Calculated properties

crystal & symmetry & case & functional & surface energy [J/m2] \\
\hline
Sr3Te2S & No. 164 & (10-11) slab, outermost layer a half-occupied layer of Sr, subsurface Te, Sr and S & r²SCAN+rVV10 & 0.67 \\